Calculated properties

* MgPdMnO$_4$ (Imma, #74): PBE+U maximum local spin moment 4.490 Bohr magnetons
* Na$_3$V$_2$SbO$_6$ (C2/m, #12): r2SCAN maximum local spin moment 2.510 Bohr magnetons
* alpha-BiFeO$_3$, +1.5% biaxial strain in the (0001) plane, other dimensions held: PBEsol maximum local spin moment 3.647 Bohr magnetons, mean in-plane stress (negative in compression) 5.015 GPa [experiment: unstrained BiFeO3 (R3c): ordered moment = 3.8 μB (for Fe, approximate)]
* MnSb$_2$FeO$_6$ (C2/c, #15): PBE+U maximum local spin moment 4.270 Bohr magnetons